Simulation summary

Calculations on Au₂CuInSn₄ (P2/m) with optB86b-vdW yield an electronic density of states near the Fermi level (within about 0.2 eV) of 0.427 states/eV per atom.